crystal & symmetry & system & theory & remark & result & lab value \\
\hline
Sn$_3$Ti$_2$O$_{10}$ & Cmm2 & - & PBEsol & doubtful: it includes the strain energy of another functional's geometry & formation enthalpy -2.31 eV atom⁻¹ & - \\
FeCo2NiB4 & Pm & at 8 GPa & LDA & doubtful & electronic DOS in a window of about ±0.2 eV centered on the Fermi energy 0.278 states/eV per atom & - \\
PdPt$_3$GeSi$_3$ & Pm & pressurized to 5 GPa & PBEsol & - & average volume per atom 14.7 Å^3/atom & - \\
ZnMgO$_2$ & R-3m & under uniaxial strain of -3% in the [0001] direction & LDA & - & calculated energy band gap 2.74 eV & Mg0.5Zn0.5O (alloy): band gap = 4.5 eV (film) \\
GaB3P4 & Imm2 & at 3 GPa & GFN1-xTB (tight binding) & - & average volume per atom 17.1 Å^3/atom & - \\
W$_2$VTa$_3$N$_6$ & Pmm2 & under biaxial strain of +3% in the (001) plane & r2SCAN & - & length of lattice vector a 2.990 angstrom; unit-cell parameter b 8.762 angstrom; c-axis length 4.917 angstrom; crystallographic density D$_x$ 13.48 g cm⁻³; average nearest-neighbor distance ⟨d$_{NN}$⟩ 2.191 angstrom; shortest bond length from N to its first coordination sphere 2.184 angstrom & - \\
In$_4$Se$_3$ & R-3m & at the lattice parameters of Bi$_4$Se$_3$ & LDA (VWN) & - & electronic DOS in a window of about ±0.2 eV centered on the Fermi energy 0.443 states/eV per atom & - \\
Sn$_3$GeO$_4$ & C2/m & under uniaxial strain of +3% in the [001] direction & rev-vdW-DF2 & - & average volume per atom 17.6 Å^3/atom & - \\
HfTiN2 & Pmmn & - & vdW-DF-C09 & - & average volume per atom 10.5 Å^3/atom & - \\
Mg$_4$GeSiO$_8$ & P3m1 & under uniaxial strain of +0.8% in the [0001] direction & PBEsol & - & average volume per atom 10.8 Å^3/atom & - \\
BaSb2O6 & P-31m & +1.6% biaxial strain in the (0001) plane, other dimensions held & PBEsol & - & average nearest-neighbor distance ⟨d$_{NN}$⟩ 2.107 angstrom; shortest bond length from O to its first coordination sphere 2.028 angstrom; distance from O to its farthest first-shell neighbor 2.028 angstrom & - \\
Ti$_4$CN$_3$ & Pm-3m & - & GFN1-xTB (tight binding) & - & minimum optical phonon frequency ω$_{min}$ at the Γ point (imaginary modes negative) 210.2 cm-1 & - \\